Computed values

When tetragonal Al5 Ir4 Pd1 (space group P4/mmm) is calculated with r2SCAN, the permittivity at 633 nm (ε1) is -2.8 and the permittivity at 633 nm (ε2) is 13.

We ran r2SCAN on orthorhombic Ga1 La3 Zn2 (space group Cmmm) and found that its permittivity at 633 nm (ε1) is -5.1 and its permittivity at 633 nm (ε2) is 23.

We ran r2SCAN on orthorhombic Ga9 Ir2 Sr3 (space group Immm) and found that its permittivity at 633 nm (ε1) is -0.74 and its permittivity at 633 nm (ε2) is 20.

We ran r2SCAN+rVV10 on BaSr2Al2Sb4 (space group C2/m) and found that its permittivity at 633 nm (ε1) is 11 and its permittivity at 633 nm (ε2) is 11.

When tetragonal In1 Nb1 (space group I4/mmm) is calculated with r2SCAN, the permittivity at 633 nm (ε1) is 8.6 and the permittivity at 633 nm (ε2) is 26.

When rhombohedral Au1 Ni1 Pt2 (space group R3̄m) is calculated with r2SCAN, the permittivity at 633 nm (ε1) is -14 and the permittivity at 633 nm (ε2) is 19.

When tetragonal Mn1 P2 Pd7 (space group I4/mmm) is calculated with r2SCAN, the permittivity at 633 nm (ε1) is -2.0 and the permittivity at 633 nm (ε2) is 21.

We ran r2SCAN on RhZn (space group Pm-3m) and found that its permittivity at 633 nm (ε1) is -0.68 and its permittivity at 633 nm (ε2) is 9.6.

We ran r2SCAN on tetragonal Au1 Rh3 Sc4 (space group P4/mmm) and found that its permittivity at 633 nm (ε1) is -5.9 and its permittivity at 633 nm (ε2) is 8.2.

We ran r2SCAN on Y2Pd4CuP3 (space group P-4m2) and found that its permittivity at 633 nm (ε1) is -1.4 and its permittivity at 633 nm (ε2) is 15.

When orthorhombic La2 Mg4 Ni1 Rh1 (space group Amm2) is calculated with r2SCAN, the permittivity at 633 nm (ε1) is -2.3 and the permittivity at 633 nm (ε2) is 22.

When YbRuRhGe2 (space group I-4m2) is calculated with r2SCAN, the permittivity at 633 nm (ε1) is 2.2 and the permittivity at 633 nm (ε2) is 17.

We ran r2SCAN on orthorhombic B6 Re1 Y2 (space group Pbam) and found that its permittivity at 633 nm (ε1) is 11 and its permittivity at 633 nm (ε2) is 12.

When tetragonal Hf1 Ta1 Ti2 (space group P4/mmm) is calculated with r2SCAN, the permittivity at 633 nm (ε1) is -3.5 and the permittivity at 633 nm (ε2) is 12.

When tetragonal Cu1 Mg2 Pd3 (space group P4/mmm) is calculated with r2SCAN, the permittivity at 633 nm (ε1) is -9.9 and the permittivity at 633 nm (ε2) is 14.

When trigonal Bi1 C1 N1 Zr3 (space group P3̄m1) is calculated with r2SCAN, the permittivity at 633 nm (ε1) is -11 and the permittivity at 633 nm (ε2) is 19.